When Mn2RhS8Ti2 [C2/m, #12] is calculated with r²SCAN, the magnetic moment per atom is 0.0 μ_B/atom.